Computed values

formula & case & theory & remark & Gibbs energy rise at 25 °C (between the two points that set ωB97M-V's barrier) [kJ/mol] \\
\hline
reaction of Si(OH)$_{3}$-OPO(OH)$_{2}$ (phosphosilicate glass model cluster) with liquid water to break the Si–O bond & 3 further explicit waters, in pure water, associative path & B3LYP-D4/C-PCM & this method missed its lab check & 64.0 \\
scission of the Si-N bond of Si(NH$_{2}$)$_{2}$(OH)-NHSiH$_{3}$ (a Si3N4 model cluster) by OH⁻ in aqueous solution & 1 further explicit water, etchant at 1 mol/L, associative path & B3LYP-D4/C-PCM & this method missed its lab check; with so few waters the separated reactants lie too high, so the etchant seems too reactive; ωB97M-V's Si-N barriers are far below those from measured etch rates & 70.6 \\
the aqueous cleavage of the Ge-Si bond of GeF3-SiH3 (a cluster model of SiGe) by water & 3 further explicit waters, in pure water, associative path & B3LYP-D4/C-PCM & this method missed its lab check; ωB97M-V's barriers for Ge and SiGe are far above those from measured etch rates & 196.3 \\
splitting of the Ge-Ge bond by HF under aqueous conditions in the GeH(OH)$_{2}$-GeH$_{3}$ cluster representing germanium & 3 further explicit waters, etchant at 1 mol/L, associative path & B3LYP-D4/C-PCM & this method missed its lab check; ωB97M-V's barriers for Ge and SiGe are far above those from measured etch rates & 154.0 \\
acetic acid attack in water that cleaves the Si–O bond of a Si(OSiH$_{3}$)(OH)$_{2}$-OSiH$_{3}$ cluster used to model SiO$_{2}$ & 3 further explicit waters, etchant at 1 mol/L, associative path & B3LYP-D4/C-PCM & this method missed its lab check & 79.2 \\
the aqueous cleavage of the Si-P bond of SiH2(OH)-PH2 (a cluster model of phosphorus-doped silicon) by water & 3 further explicit waters, in pure water, associative path & B3LYP-D4/C-PCM & this method missed its lab check & 104.9 \\
aqueous-phase Si–N bond breaking by NH$_{3}$ in silicon nitride modeled by the Si(NHSiH$_{3}$)$_{2}$(OH)-NHSiH$_{3}$ cluster & 3 further explicit waters, etchant at 1 mol/L, associative path & B3LYP-D4/C-PCM & this method missed its lab check; ωB97M-V's Si-N barriers are far below those from measured etch rates & 92.9 \\
the aqueous cleavage of the Si-Si bond of SiH2(OH)-SiH2PH2 (a cluster model of phosphorus-doped silicon) by HF & 3 further explicit waters, etchant at 1 mol/L, associative path & B3LYP-D4/C-PCM & this method missed its lab check & 96.2 \\
the aqueous cleavage of the Ge-Ge bond of Ge(GeH3)2(OH)-GeH3 (a cluster model of germanium) by HF & 3 further explicit waters, etchant at 1 mol/L, direct path with no adduct & B3LYP-D4/C-PCM & this method missed its lab check; ωB97M-V's barriers for Ge and SiGe are far above those from measured etch rates & 142.0 \\
aqueous cleavage of the Si-Br bond of Si(SiH3)3-Br (a cluster model of silicon after a halogen's etch) by HO2⁻ (keeping its O-O bond) & 3 further explicit waters, etchant at 1 mol/L, associative path & B3LYP-D4/C-PCM & this method missed its lab check; rough, as its top isn't a saddle & 38.9 \\
the aqueous cleavage of the Ge-Ge bond of GeF3-GeH3 (a cluster model of germanium) by water & 3 further explicit waters, in pure water, associative path & B3LYP-D4/C-PCM & this method missed its lab check; ωB97M-V's barriers for Ge and SiGe are far above those from measured etch rates & 213.8 \\
the aqueous cleavage of the Sn-O bond of Sn(OH)3-OSn(OH)2CH3 (a cluster model of a tin-oxo resist) by H2O2 (keeping its O-O bond) & 3 further explicit waters, etchant at 1 mol/L, a path on which the metal first binds the new group & B3LYP-D4/C-PCM & this method missed its lab check; rough, as its top isn't a saddle; the metal has fewer neighbors than in many solids, so may react far more easily than its film; the metal may hold too few waters; ωB97M-V's barriers on metals are below measured ones; forms with a further bridge, which can be much lower, were left out & 32.8 \\
aqueous cleavage of the Si-Si bond of Si(SiH3)(PH2)(OH)-SiH3 (a cluster model of silicon with phosphorus) by HF & 3 further explicit waters, etchant at 1 mol/L, associative path & B3LYP-D4/C-PCM & this method missed its lab check & 109.4 \\
Si–Ge oxidation by H$_{2}$O$_{2}$(aq) in SiGe modeled as the Si(GeH$_{3}$)(OH)$_{2}$-GeH$_{3}$ cluster & 3 further explicit waters, etchant at 1 mol/L, multistep oxidation & B3LYP-D4/C-PCM & this method missed its lab check; ωB97M-V's barriers for Ge and SiGe are far above those from measured etch rates & 84.0 \\
aqueous hydrolysis of the silicon–nitrogen bond by H2O in silicon nitride modeled as the Si(NHSiH$_{3}$)(NH$_{2}$)$_{2}$-NH$_{2}$ cluster & 3 further explicit waters, in pure water, associative path & B3LYP-D4/C-PCM & this method missed its lab check; ωB97M-V's Si-N barriers are far below those from measured etch rates & 75.3 \\
scission of the Si-N bond of Si(NH$_{2}$)$_{3}$-NHSiF$_{3}$ (a Si3N4 model cluster) by HF$_{2}$⁻ in aqueous solution & 3 further explicit waters, etchant at 1 mol/L, associative path & B3LYP-D4/C-PCM & this method missed its lab check; probably overstates the barrier, as another protonated group would leave first; ωB97M-V's Si-N barriers are far below those from measured etch rates & 67.5 \\